{"formula": "orthorhombic BaSrMnS3", "sg": "Pnma, orthorhombic", "xc": "r2SCAN+rVV10", "number of 5p electrons per barium atom in filled states": 6.0, "centre of gravity of the occupied Ba 5p states with respect to the top of the valence band [eV]": -11.97, "number of 3d electrons per manganese atom in filled states": 5.4, "centre of gravity of the occupied Mn 3d states with respect to the top of the valence band [eV]": -2.32, "number of 3p electrons per sulfur atom in filled states": 5.3, "centre of gravity of the occupied S 3p states with respect to the top of the valence band [eV]": -1.99}
{"formula": "tetragonal Ca2Rh3PdGa4", "sg": "P-4m2, tetragonal", "xc": "DFT-r2SCAN", "number of 4p electrons per gallium atom in filled states": 2.2, "gallium 4p band centre (filled states only, Fermi level at zero) [eV]": -3.06}
{"formula": "trigonal KCdPuBr6", "sg": "P-31c, trigonal", "xc": "r2SCAN+U", "number of 3p electrons per potassium atom in filled states": 6.0, "centre of gravity of the occupied K 3p states with respect to the top of the valence band [eV]": -12.71, "number of 4d electrons per cadmium atom in filled states": 10, "centre of gravity of the occupied Cd 4d states with respect to the top of the valence band [eV]": -7.74, "number of 6d electrons per plutonium atom in filled states": 1.8, "number of 5f electrons per plutonium atom in filled states": 5.2}
{"formula": "Ti2CoIr2PdAl2", "sg": "P-4m2", "xc": "DFT-r2SCAN", "number of 4d electrons per palladium atom in filled states": 9.2, "palladium 4d band centre (filled states only, Fermi level at zero) [eV]": -4.22, "number of 3p electrons per aluminum atom in filled states": 2.5, "aluminum 3p band centre (filled states only, Fermi level at zero) [eV]": -4.09}
{"formula": "BiCmV2O8", "sg": "I-4m2", "xc": "DFT-r2SCAN", "number of 6s electrons per bismuth atom in filled states": 1.8, "centre of gravity of the occupied Bi 6s states with respect to the top of the valence band [eV]": -7.90, "number of 6p electrons per bismuth atom in filled states": 1.1, "centre of gravity of the occupied Bi 6p states with respect to the top of the valence band [eV]": -4.42, "Cm 6d orbital occupancy per atom": 1.1, "mean energy of filled Cm 6d states referenced to the top of the valence band [eV]": -3.25}
{"formula": "hexagonal Zr5Bi3P", "sg": "P6_3/mcm, hexagonal", "xc": "DFT-r2SCAN", "number of 4d electrons per zirconium atom in filled states": 3.3, "zirconium 4d band centre (filled states only, Fermi level at zero) [eV]": -2.36, "number of 6s electrons per bismuth atom in filled states": 1.6, "bismuth 6s band centre (filled states only, Fermi level at zero) [eV]": -12.00, "number of 6p electrons per bismuth atom in filled states": 3.5, "bismuth 6p band centre (filled states only, Fermi level at zero) [eV]": -3.81}
{"formula": "orthorhombic Cs2CrBr2Cl4", "sg": "Fmmm, orthorhombic", "xc": "r2SCAN+U+rVV10", "number of 3p electrons per chlorine atom in filled states": 5.5, "chlorine 3p band centre (filled states only, Fermi level at zero) [eV]": -1.56}
{"formula": "orthorhombic AcCuTh2N4", "sg": "Cmcm, orthorhombic", "xc": "DFT-r2SCAN", "number of 6d electrons per thorium atom in filled states": 1.8, "centre of gravity of the occupied Th 6d states with respect to the top of the valence band [eV]": -2.49, "number of 5f electrons per thorium atom in filled states": 0.7, "centre of gravity of the occupied Th 5f states with respect to the top of the valence band [eV]": -1.50, "number of 2p electrons per nitrogen atom in filled states": 4.0, "centre of gravity of the occupied N 2p states with respect to the top of the valence band [eV]": -1.99}
{"formula": "orthorhombic La4Pd3Al", "sg": "Pmm2, orthorhombic", "xc": "DFT-r2SCAN", "number of 3p electrons per aluminum atom in filled states": 2.0, "aluminum 3p band centre (filled states only, Fermi level at zero) [eV]": -1.58}
{"formula": "tetragonal LaIrGe3", "sg": "I4mm, tetragonal", "xc": "DFT-r2SCAN", "number of 4s electrons per germanium atom in filled states": 1.4, "germanium 4s band centre (filled states only, Fermi level at zero) [eV]": -8.82, "number of 4p electrons per germanium atom in filled states": 2.6, "germanium 4p band centre (filled states only, Fermi level at zero) [eV]": -3.68}
{"formula": "tetragonal LaMg8Ag4", "sg": "I4/mmm, tetragonal", "xc": "DFT-r2SCAN", "number of 5d electrons per lanthanum atom in filled states": 3.1, "lanthanum 5d band centre (filled states only, Fermi level at zero) [eV]": -1.24, "number of 4f electrons per lanthanum atom in filled states": 0.1, "lanthanum 4f band centre (filled states only, Fermi level at zero) [eV]": -1.11, "number of 4d electrons per silver atom in filled states": 9.9, "silver 4d band centre (filled states only, Fermi level at zero) [eV]": -5.18}
{"formula": "hexagonal SrPd3Al2", "sg": "P6/mmm, hexagonal", "xc": "DFT-r2SCAN", "number of 4d electrons per palladium atom in filled states": 9.4, "palladium 4d band centre (filled states only, Fermi level at zero) [eV]": -3.60, "number of 3p electrons per aluminum atom in filled states": 2.2, "aluminum 3p band centre (filled states only, Fermi level at zero) [eV]": -3.20}
{"formula": "hexagonal NbFeGe", "sg": "P-62m, hexagonal", "xc": "DFT-r2SCAN", "number of 4p electrons per germanium atom in filled states": 3.1, "germanium 4p band centre (filled states only, Fermi level at zero) [eV]": -4.13}
{"formula": "monoclinic VMo2", "sg": "C2/m, monoclinic", "xc": "DFT-r2SCAN", "number of 3d electrons per vanadium atom in filled states": 3.8, "vanadium 3d band centre (filled states only, Fermi level at zero) [eV]": -1.74, "number of 4d electrons per molybdenum atom in filled states": 5.3, "molybdenum 4d band centre (filled states only, Fermi level at zero) [eV]": -2.53}
{"formula": "triclinic C26H28Cl2CuN4Se4", "sg": "P-1, triclinic", "xc": "r2SCAN+rVV10", "number of 2p electrons per carbon atom in filled states": 2.9, "centre of gravity of the occupied C 2p states with respect to the top of the valence band [eV]": -5.42, "number of 4p electrons per selenium atom in filled states": 4.0, "centre of gravity of the occupied Se 4p states with respect to the top of the valence band [eV]": -2.37, "number of 3p electrons per chlorine atom in filled states": 5.6, "centre of gravity of the occupied Cl 3p states with respect to the top of the valence band [eV]": -1.73}
{"formula": "GdVO4", "sg": "P4/nbm", "xc": "DFT-r2SCAN", "number of 2p electrons per oxygen atom in filled states": 4.8, "centre of gravity of the occupied O 2p states with respect to the top of the valence band [eV]": -2.47}